DFT results

Compound  Case  Method  Average Ni–O(phosphoryl) bond length [Å]  Mean Ni–O(H2O) bond length [Å]  Number of hydrogen bonds donated to outer-sphere water molecules  nHB accepted from outer-shell waters
aqueous [Ni(C2H5O7P2)(H2O)4]⁻  octahedral, triplet, ligand bound by 2 phosphoryl O, protonated at alcohol O and phosphoryl O; ligand, in any protonation state: 1-hydroxyethane-1,1-diphosphonate  B3LYP-D4/C-PCM with 12 explicit outer waters  2.077  2.115  7  10
[Ni(C2H6O7P2)(H2O)4] in aqueous solution  octahedral, triplet, ligand bound by 2 phosphoryl O, protonated at alcohol O and phosphoryl O ×2; ligand, in any protonation state: 1-hydroxyethane-1,1-diphosphonate  B3LYP-D4/C-PCM with 12 explicit outer waters  2.087  2.107  7  7